DFT results

Cs2Ge3O7 [P-421m] was studied in r²SCAN+rVV10, where its E_form equals -1.93 eV/atom. trigonal Ta2LiS4 [#164] was studied in r²SCAN+rVV10, where its ρ equals 6.87 g/cm3, its energy of cohesion equals 5.74 eV/atom and its total density of states (TDOS) at EF equals 0.335 per eV per atom. Within r2SCAN, LiAg2VO4 [I-42m] is found to have a volume per atom of 13.2 Å^3/atom. Sr2Au9 [Pmmm] was studied in PBEsol, where its E_form equals -0.40 eV/atom. Within r2SCAN, Na2HfO3 [C2/m] is found to have a high-frequency relative permittivity of 3.27. Within r2SCAN, BaMg2IrH8 [Pmmm] is found to have a ρ of 4.60 g/cm3, a decomposition energy ΔEd (compound minus competing phases) of 52 meV atom⁻¹, an energy of cohesion of 3.05 eV/atom and a total density of states (TDOS) at EF of 0.15 per eV per atom. Within r2SCAN, orthorhombic AuNaK [#69] is found to have a phonon-limited resistivity at 300 K along the most conductive direction (r2SCAN) of 7.82 μΩ cm, a resistivity anisotropy ρ_max/ρ_min (r2SCAN) of 3.25, an electrical resistivity due to phonon scattering at 77 K, calculated with Ziman's formula and the r2SCAN functional of 3.13 μΩ cm, a phonon-limited (1/ρ)(dρ/dT) at T = 300 K from r2SCAN of 0.339 % per K, a Drude mean free time of electrons at 300 K from the r2SCAN functional of 17.5 fs and a r2SCAN plasma frequency of 4.53 eV. cubic PdIrLu2 [#225] was studied in phonons alone in r²SCAN, at 300 K, where its r2SCAN electron mean free path at 300 K equals 20.6 nm. Within HSE06, vacancy-ordered double perovskite rubidium hexabromotitanate(IV) is found to have a calculated band gap Eg of 2.60 eV. Within r2SCAN, rhombohedral Be4CrC3 [#166] is found to have a volume per atom of 7.3 Å^3/atom. cubic AlMoTi2 [#225] was studied in PBEsol, where its phonon-limited electrical resistivity at 300 K in the lowest-resistivity direction equals 36.54 μΩ cm, its ρ_max/ρ_min over crystal directions equals 1.00, its ρph(77 K) from Ziman's resistivity formula equals 4.32 μΩ cm, its relative temperature coefficient of the electron-phonon resistivity, d(ln ρ)/dT, at 300 K equals 0.38 % per K, its electron momentum relaxation time at 300 K (Drude model) equals 10.5 fs and its ħω_p (PBEsol) equals 3.57 eV. rhombohedral CrRbSe2 [#166] was studied in r²SCAN+rVV10, where its electron effective mass equals 0.48 m_0.